Simulation summary

TiNi6Ga in P4/mmm by r²SCAN → gallium 4p occupation number per atom 2.6, DOS-weighted average of E − E_F over occupied Ga 4p states -4.38 eV
C4H4AgN3O2 in Pca21 by r2SCAN+rVV10 → silver 4d occupation number per atom 9.9, occupied Ag 4d band centre relative to the VBM -1.34 eV, carbon 2p occupation number per atom 2.4, occupied C 2p band centre relative to the VBM -6.09 eV, oxygen 2p occupation number per atom 4.7, occupied O 2p band centre relative to the VBM -3.03 eV
Co2HfZnZr in Imm2, No. 44 by r²SCAN → zinc 3d occupation number per atom 9.9, DOS-weighted average of E − E_F over occupied Zn 3d states -7.39 eV
yttrium borohydride monoammoniate in Cmc21, No. 36 by r2SCAN+rVV10 → nitrogen 2p occupation number per atom 4.3, occupied N 2p band centre relative to the VBM -4.02 eV, hydrogen 1s occupation number per atom 0.9, occupied H 1s band centre relative to the VBM -2.79 eV, yttrium 4d occupation number per atom 1.5, occupied Y 4d band centre relative to the VBM -2.30 eV
Na2LaYTe4 in P2/m by r2SCAN+rVV10 → tellurium 5p occupation number per atom 4.8, occupied Te 5p band centre relative to the VBM -1.56 eV
calcium scandium silicate garnet by r²SCAN → scandium 3d occupation number per atom 1.2, occupied Sc 3d band centre relative to the VBM -2.71 eV, silicon 3p occupation number per atom 0.9, occupied Si 3p band centre relative to the VBM -3.81 eV, oxygen 2p occupation number per atom 5.2, occupied O 2p band centre relative to the VBM -2.12 eV
C20H13BrO2S in P-1, No. 2 by r2SCAN+rVV10 → carbon 2p occupation number per atom 2.8, occupied C 2p band centre relative to the VBM -5.04 eV, hydrogen 1s occupation number per atom 0.7, occupied H 1s band centre relative to the VBM -6.12 eV, oxygen 2p occupation number per atom 4.4, occupied O 2p band centre relative to the VBM -4.36 eV
IrNiO6Sr in P312, No. 149 by r2SCAN+U → nickel 3d occupation number per atom 7.9, occupied Ni 3d band centre relative to the VBM -4.21 eV, iridium 5d occupation number per atom 6.0, occupied Ir 5d band centre relative to the VBM -4.91 eV, oxygen 2p occupation number per atom 4.9, occupied O 2p band centre relative to the VBM -3.24 eV
IO6Rb5 in C2/m, No. 12 by r²SCAN → rubidium 4p occupation number per atom 6.0, occupied Rb 4p band centre relative to the VBM -10.18 eV, iodine 5p occupation number per atom 1.5, occupied I 5p band centre relative to the VBM -5.31 eV, oxygen 2p occupation number per atom 5.2, occupied O 2p band centre relative to the VBM -1.57 eV
BaGaPt2Si in P4/nmm, No. 129 by r²SCAN → gallium 4p occupation number per atom 2.1, DOS-weighted average of E − E_F over occupied Ga 4p states -3.45 eV, silicon 3p occupation number per atom 3.0, DOS-weighted average of E − E_F over occupied Si 3p states -3.87 eV
SrCa2LaPd in P4/mmm by r²SCAN → lanthanum 5d occupation number per atom 2.6, DOS-weighted average of E − E_F over occupied La 5d states -1.26 eV, lanthanum 4f occupation number per atom 0.1, DOS-weighted average of E − E_F over occupied La 4f states -2.21 eV, palladium 4d occupation number per atom 9.4, DOS-weighted average of E − E_F over occupied Pd 4d states -3.60 eV
AgAuInSr in R3m, No. 160 by r²SCAN → indium 5p occupation number per atom 2.9, DOS-weighted average of E − E_F over occupied In 5p states -2.46 eV